Relaxed structures from a DFT study of an O vacancy near the interface of SiO2 on Si(111)

They can include metastable forms and reference structures, such as a clean host or a free molecule. Learned potentials proposed many of the starting structures, and made any amorphous part.

A periodic cell (H12O169Si364, charge +2), relaxed in HSE06:
545
Lattice="11.5491 13.3358 0 -11.5491 13.3358 0 -0.2515 0.7446 30.4363" pbc="T T T"
Si -1.992 16.946 0.538
Si -2.013 3.623 0.568
Si -0.104 0.291 0.705
Si -5.949 10.339 0.692
Si -1.963 10.259 0.692
Si 1.847 10.272 0.745
Si 5.592 10.345 0.671
Si -3.926 13.542 0.669
Si 7.606 13.55 0.658
Si -0.096 13.601 0.681
Si 0.036 20.249 0.733
Si 3.748 20.267 0.736
Si -1.974 23.605 0.658
Si 1.848 23.624 0.728
Si 1.961 3.464 0.759
Si 0.015 6.906 0.812
Si 3.783 6.918 0.803
Si -7.77 13.735 0.801
Si 3.788 13.735 0.812
Si 1.954 16.791 0.764
Si -5.868 16.941 0.849
Si 5.671 16.941 0.847
Si -3.951 6.856 0.87
Si -3.933 20.196 0.865
Si 7.581 9.18 1.343
Si -0.088 2.517 1.446
Si -3.964 9.174 1.356
Si -9.697 12.529 1.449
Si 1.86 12.519 1.449
Si -3.89 15.805 1.399
Si -0.087 15.829 1.436
Si 7.644 15.805 1.412
Si 1.9 5.725 1.52
Si -1.957 5.802 1.507
Si -0.061 9.149 1.53
Si -7.801 9.156 1.514
Si 3.756 9.157 1.528
Si -5.872 12.529 1.506
Si -1.995 12.474 1.486
Si 5.678 12.524 1.513
Si 9.542 12.48 1.468
Si -1.93 19.138 1.46
Si 1.894 19.06 1.493
Si -0.064 22.487 1.481
Si -5.865 19.147 1.637
Si 5.649 19.157 1.603
Si -7.725 15.845 1.77
Si 3.819 15.845 1.779
Si 7.611 9.169 3.746
Si -0.08 2.503 3.822
Si -3.938 9.169 3.755
Si -9.704 12.506 3.817
Si -1.996 12.486 3.841
Si 1.849 12.502 3.822
Si 9.543 12.487 3.825
Si -3.898 15.812 3.789
Si -0.08 15.827 3.816
Si 7.641 15.812 3.797
Si -1.961 19.139 3.822
Si -0.078 22.488 3.83
Si -1.977 5.804 3.857
Si 1.873 5.781 3.877
Si -7.781 9.156 3.859
Si -0.075 9.153 3.87
Si 3.775 9.16 3.873
Si -5.858 12.503 3.859
Si 5.689 12.499 3.866
Si 1.868 19.116 3.854
Si 5.675 19.165 3.929
Si -5.854 19.157 3.955
Si -7.758 15.83 4.057
Si 3.788 15.831 4.063
Si -3.919 4.7 4.61
Si -2.023 8.05 4.595
Si 1.853 8.027 4.625
Si -5.841 8.071 4.631
Si 5.715 8.069 4.636
Si -7.788 11.387 4.625
Si -3.926 11.373 4.605
Si -0.068 11.384 4.626
Si 3.762 11.388 4.642
Si 7.621 11.37 4.603
Si -1.991 14.709 4.619
Si 9.555 14.71 4.609
Si -3.893 18.033 4.609
Si -0.062 18.031 4.641
Si -2.017 21.381 4.574
Si 1.843 21.359 4.604
Si -0.075 24.717 4.602
Si -0.064 4.703 4.657
Si 3.78 4.725 4.746
Si -9.726 14.708 4.66
Si -5.801 14.707 4.67
Si 1.823 14.703 4.665
Si 5.741 14.705 4.679
Si 3.772 18.064 4.737
Si -2.009 21.384 6.946
Si -3.92 4.712 6.966
Si -0.071 4.713 7.002
Si 1.851 8.044 6.977
Si -5.843 8.069 6.984
Si -2.016 8.053 6.96
Si 5.71 8.066 6.989
Si -7.784 11.382 6.982
Si -3.918 11.375 6.969
Si -0.075 11.383 6.981
Si 3.767 11.385 7.002
Si 7.626 11.369 6.965
Si -9.722 14.704 7.013
Si -5.821 14.703 7.012
Si -1.997 14.713 6.982
Si 1.829 14.703 7.02
Si 5.722 14.703 7.021
Si 9.548 14.711 6.969
Si -3.902 18.045 6.965
Si -0.07 18.042 6.992
Si 1.845 21.372 6.957
Si -0.081 24.716 6.958
Si 3.777 4.721 7.066
Si 3.774 18.059 7.059
Si -2.004 3.599 7.747
Si -0.084 6.952 7.745
Si -0.082 20.275 7.744
Si 1.834 23.593 7.738
Si -0.096 0.252 7.779
Si 1.844 3.596 7.791
Si -3.931 6.937 7.759
Si 3.782 6.957 7.777
Si -5.847 10.289 7.768
Si -1.995 10.27 7.766
Si 1.839 10.265 7.771
Si 5.702 10.281 7.778
Si -7.772 13.603 7.767
Si -3.906 13.588 7.78
Si -0.092 13.592 7.795
Si 3.774 13.606 7.791
Si 7.639 13.583 7.769
Si -5.821 16.936 7.756
Si -1.994 16.934 7.768
Si 1.844 16.932 7.787
Si 5.716 16.935 7.769
Si -3.921 20.272 7.754
Si 3.777 20.294 7.766
Si -1.998 23.601 7.752
Si -2.006 3.607 10.091
Si 1.843 3.601 10.133
Si -3.929 6.948 10.12
Si 3.775 6.949 10.119
Si -0.082 6.962 10.098
Si -5.843 10.293 10.123
Si -1.991 10.277 10.133
Si 1.831 10.263 10.131
Si 5.702 10.279 10.136
Si -7.776 13.6 10.126
Si -3.918 13.592 10.133
Si 7.626 13.586 10.118
Si 11.446 13.586 10.134
Si -5.819 16.936 10.095
Si -2 16.942 10.119
Si 1.846 16.939 10.131
Si 5.722 16.937 10.112
Si -3.928 20.281 10.116
Si -0.076 20.281 10.104
Si 3.778 20.289 10.107
Si -1.997 23.61 10.116
Si 1.825 23.586 10.091
Si -0.098 13.591 10.151
Si 3.772 13.607 10.158
Si -0.098 2.487 10.871
Si -1.993 5.835 10.863
Si 1.837 5.842 10.867
Si -7.779 9.177 10.861
Si -3.917 9.177 10.902
Si 3.768 9.168 10.894
Si -9.713 12.464 10.867
Si -5.847 12.507 10.937
Si 1.835 12.485 10.915
Si 5.704 12.493 10.936
Si 9.522 12.484 10.949
Si -7.748 15.844 10.859
Si -3.91 15.816 10.9
Si -0.083 15.825 10.893
Si 7.641 15.808 10.881
Si 3.79 15.854 10.892
Si -5.853 19.151 10.879
Si -1.997 19.175 10.879
Si 1.857 19.171 10.881
Si 5.689 19.157 10.884
Si -3.912 22.506 10.908
Si -0.094 22.486 10.93
Si -0.084 9.159 10.963
Si -2.019 12.486 10.962
Si -0.097 2.486 13.207
Si -1.982 5.838 13.204
Si 1.818 5.849 13.212
Si -7.778 9.182 13.195
Si 3.765 9.164 13.238
Si -9.723 12.446 13.209
Si -0.084 15.828 13.237
Si 7.654 15.804 13.226
Si -7.737 15.854 13.197
Si 3.808 15.877 13.242
Si -5.868 19.135 13.229
Si -2.008 19.191 13.23
Si 1.865 19.187 13.236
Si 5.706 19.164 13.238
Si -3.908 9.184 13.257
Si -5.854 12.516 13.305
Si -2.045 12.494 13.332
Si 1.821 12.464 13.274
Si 5.699 12.494 13.301
Si 9.493 12.493 13.319
Si -3.906 15.817 13.252
Si -3.903 22.512 13.27
Si -0.107 22.481 13.306
Si -0.1 9.156 13.35
Si -9.675 14.708 13.807
Si -3.892 4.703 13.921
Si 5.71 8.037 13.922
Si -5.85 8.07 13.931
Si 1.88 14.735 13.913
Si -0.078 4.702 13.992
Si -7.784 11.376 14.025
Si 3.765 11.372 14.042
Si 5.712 14.746 14.022
Si -3.913 18.048 13.97
Si -7.837 18.074 14.007
Si -0.069 18.065 13.955
Si 1.875 21.404 14.012
Si -0.127 24.72 14.043
Si -2.041 8.014 14.106
Si 1.871 8.043 14.068
Si -0.125 11.398 14.121
Si -1.987 14.732 14.093
Si 9.562 14.727 14.103
Si -5.838 14.761 14.075
Si 3.768 18.092 14.099
Si -2.036 21.363 14.147
Si -3.967 11.373 14.16
Si 7.585 11.36 14.18
Si -9.638 14.666 16.084
Si 5.749 8.015 16.24
Si -5.829 8.09 16.245
Si 1.938 14.688 16.25
Si 7.686 18.014 16.233
Si -0.061 4.702 16.336
Si -3.896 18.029 16.302
Si -0.087 18.12 16.311
Si 1.848 8.064 16.445
Si -7.806 11.362 16.373
Si 3.731 11.356 16.389
Si -5.844 14.78 16.446
Si 5.713 14.756 16.362
Si -7.896 18.031 16.379
Si 1.884 21.426 16.352
Si -0.184 24.719 16.393
Si -2.077 7.949 16.487
Si -0.177 11.414 16.495
Si 9.589 14.745 16.491
Si -1.967 14.761 16.469
Si 7.539 11.329 16.601
Si -4 11.361 16.565
Si 3.866 18.197 16.552
Si -2.056 21.32 16.558
Si 1.899 16.982 16.694
Si -11.495 13.63 17.038
Si -7.773 13.599 17.038
Si 1.755 3.426 17.099
Si 3.858 6.965 17.097
Si 1.765 10.309 17.149
Si 3.836 13.588 17.103
Si 5.808 16.985 17.137
Si -5.895 17.082 17.062
Si 1.756 23.65 17.081
Si -1.962 3.674 17.229
Si -4.104 6.803 17.157
Si -0.063 6.901 17.158
Si 5.55 10.122 17.233
Si -3.923 13.648 17.198
Si 7.602 13.641 17.166
Si 0.022 13.704 17.162
Si -1.971 17.008 17.202
Si -0.007 20.312 17.157
Si -5.963 10.195 17.269
Si -2.083 10.162 17.275
Si -4.038 20.15 17.256
Si 3.862 20.498 17.285
Si -2.049 23.541 17.318
H -7.869 13.62 18.514
H 3.799 13.594 18.582
O -11.001 13.799 18.607
O -6.052 17.694 18.62
O 1.535 2.994 18.69
O -4.653 6.473 18.699
O 6.079 17.24 18.744
O 1.591 23.663 18.705
O 5.216 9.683 18.826
O 1.677 10.339 18.786
O -3.976 13.778 18.833
O 7.403 13.849 18.785
O 0.397 13.982 18.751
O -1.915 17.268 18.838
O -1.846 3.899 18.864
O 4.497 7.07 18.925
O -2.108 9.844 18.895
O -6.209 9.892 18.89
O -4.529 19.85 18.864
O 4.149 20.875 18.883
O -1.976 23.357 18.963
Si -5.908 19.122 19.338
H 2.01 19.455 19.347
Si 0.672 20.093 19.384
Si 0.106 6.789 19.483
Si -10.362 14.973 19.521
O 0.51 16.572 19.494
Si 6.525 18.521 19.645
Si -6.971 8.801 19.849
Si 0.952 15.035 19.838
H 1.147 5.819 19.899
Si 4.617 8.596 19.851
O -1.357 6.264 20.013
Si -0.779 17.487 19.982
O 0.548 8.262 20.05
Si 1.618 9.471 20.139
O 7.927 11.672 20.112
O 2.538 14.863 20.11
O -0.342 19.038 20.112
O 0.789 21.554 20.103
Si 1.652 22.939 20.137
Si -2.069 4.806 20.202
O -3.363 11.642 20.243
Si -3.443 13.241 20.242
Si 8.004 13.283 20.157
O 3.121 8.867 20.331
O 9.529 13.757 20.312
O -9.031 14.428 20.25
O -3.66 4.88 20.445
Si -2.619 10.223 20.376
Si -2.65 23.746 20.38
O -1.986 13.85 20.546
O 3.202 22.688 20.481
O 0.093 1.912 20.667
O 5.282 18.727 20.668
O -6.375 18.826 20.823
O -3.637 9.176 21.035
O -3.543 22.552 21.003
O 5.572 8.44 21.143
O -6.059 8.5 21.164
O 1.071 23.97 21.213
O 1.221 10.522 21.299
O 0.325 14.708 21.265
O -1.355 10.227 21.352
O -4.403 13.734 21.396
O 7.186 13.851 21.388
Si 10.619 14.229 21.4
O -1.384 17.047 21.404
O -1.438 4.167 21.521
O -6.8 14.704 21.532
O 4.753 14.762 21.473
O -1.532 24.089 21.466
Si 3.163 14.941 21.618
Si -8.395 14.796 21.682
Si -0.976 13.945 21.796
O -0.15 26.253 21.914
Si 6.778 9.125 22.049
Si -0.133 24.644 22.03
Si -4.869 9.148 22.08
Si -0.134 10.927 22.099
O -8.832 16.304 22.085
O -0.507 12.484 22.23
O 2.747 16.395 22.191
Si 5.179 18.833 22.285
Si -5.542 14.2 22.394
Si 5.978 14.199 22.36
Si -6.368 18.882 22.437
O -5.239 10.626 22.623
O 6.355 10.578 22.589
O 9.958 15.108 22.593
O 1.383 19.964 22.558
O -4.932 6.107 22.667
O 1.485 7.118 22.728
O 2.624 13.827 22.685
O -4.861 19.381 22.705
O -8.918 13.788 22.839
O 3.914 19.719 22.795
Si -1.147 3.321 22.853
Si -1.101 16.516 22.915
H 0.519 20.233 22.869
O 3.991 6.521 22.954
O -1.532 14.936 22.957
O 5.155 17.412 23.046
H 0.716 7.52 23.134
O 0.402 3.327 23.195
O 5.514 12.901 23.169
O -6.461 17.457 23.171
O -5.972 12.988 23.336
O -4.953 15.363 23.329
O 0.427 16.732 23.297
O 6.508 15.26 23.434
O -4.362 21.699 23.426
Si 1.964 3.385 23.464
O -4.463 8.398 23.473
O 0.018 10.384 23.586
Si 1.993 16.702 23.598
Si 2.53 19.609 23.648
O 0.011 24.21 23.558
Si 2.554 6.407 23.717
Si 6.032 11.544 23.845
Si -5.51 11.566 23.908
O 2.331 4.845 23.95
Si -4.532 6.875 24.015
O -1.886 17.378 24
Si -4.455 20.202 24.029
O -1.844 3.997 24.125
Si -5.54 16.586 24.178
Si 5.976 16.585 24.158
O 2.443 18.101 24.21
Si 2.265 13.961 24.275
Si -9.272 14.07 24.405
O 0.758 13.476 24.549
O -3.137 6.294 24.619
O 2.342 15.529 24.645
O -9.166 15.667 24.616
O -3.066 19.643 24.649
O 4.827 10.966 24.739
O -10.793 13.651 24.687
O -6.738 11.054 24.812
O 7.297 11.802 24.833
O 7.238 17.338 24.789
O -4.3 17.374 24.814
O 2.309 10.717 24.933
O -4.211 11.736 24.873
H -1.678 13.027 24.917
H 9.865 13.14 24.883
Si 0.736 10.396 25.019
Si -2.87 18.068 25.049
O 2.315 20.5 24.984
Si 0.712 23.946 24.979
O 2.292 24.237 24.961
Si -2.907 4.734 25.063
O 5.8 19.928 25.061
O -5.683 19.957 25.072
O 2.39 7.018 25.208
O 3.3 13.124 25.181
O -8.239 13.266 25.347
O 0.56 22.391 25.319
O -6.47 16.115 25.404
O 4.986 16.241 25.382
O 0.592 8.88 25.485
Si 3.543 11.562 25.516
Si -8.007 11.682 25.591
Si -0.388 12.986 25.595
Si -0.434 26.44 25.639
O 0.036 11.466 25.996
O 0.006 24.925 26.05
Si 1.44 21.284 26.091
Si 1.48 7.807 26.278
Si 7.52 11.984 26.435
Si -4.007 11.948 26.47
O -2.464 4.641 26.614
O -2.371 17.931 26.575
Si -5.766 19.584 26.655
Si 5.735 19.613 26.653
O -2.608 11.267 26.924
O 8.912 11.28 26.872
O -4.034 13.512 26.863
O 7.517 13.54 26.85
O -0.45 13.904 26.909
Si 5.096 16.615 26.949
O 10.963 14 26.96
Si -6.433 16.56 26.96
O -5.728 18.018 27.023
O 0.317 20.475 26.957
O 0.337 7.013 27.119
O 3.758 11.414 27.116
O 5.828 18.057 27.058
O -4.522 7.066 27.171
O 6.344 11.257 27.236
O -7.786 11.47 27.181
O -4.448 20.311 27.181
O 2.454 21.91 27.187
O 4.429 6.795 27.298
O 2.468 8.505 27.345
O -5.188 11.224 27.264
O 4.355 20.137 27.267
O -7.891 16.651 27.614
O 3.653 16.691 27.64
O 5.924 15.468 27.709
O -0.615 3.174 27.825
O -0.935 9.325 27.827
O -5.61 15.453 27.781
O -3.042 15.718 27.768
O 8.492 15.743 27.811
O -0.579 16.418 27.779
O -0.935 22.712 27.797
Si -2.134 3.712 27.902
O -9.977 15.14 27.933
Si -2.082 16.994 27.871
O -6.693 9.233 28.036
Si -6.543 10.834 28.007
Si 5.003 10.836 27.987
Si -4.223 14.666 27.976
Si 7.305 14.69 27.963
Si 0.031 14.94 28.033
O 1.625 15.093 27.954
Si 3.743 21.411 28.025
Si -0.024 1.684 28.058
Si 3.819 8.044 28.097
O 4.899 9.231 28.052
Si -2.237 10.25 28.124
Si -0.637 21.134 28.095
Si -2.258 23.608 28.078
O -2.115 7.026 28.168
Si -0.672 7.745 28.16
O -2.064 20.383 28.17
O -3.488 22.564 28.246
Si -3.605 7.627 28.337
O -3.486 9.235 28.314
Si -3.565 20.956 28.329
Si -8.851 15.985 28.718
Si 2.718 15.983 28.734
O -2.345 4.423 29.347
O -2.286 17.716 29.311
O -2.104 24.444 29.448
O -0.443 1.095 29.5
O -2.051 11.09 29.485
O -6.475 11.355 29.523
O 5.044 11.373 29.502
O -4.181 14.066 29.469
O 7.304 14.087 29.457
O -0.428 14.365 29.472
O 0.049 20.982 29.541
O 3.376 21.005 29.532
O 2.008 3.833 29.603
O -0.024 7.624 29.62
O 3.502 7.614 29.601
O -8.042 14.92 29.641
O 1.991 17.149 29.61
O -4.318 7.216 29.708
H 1.597 10.971 29.691
O 3.549 14.936 29.657
O -4.293 20.571 29.7
H 1.614 24.337 29.673
H -6.285 17.728 29.806
H 5.256 17.704 29.805
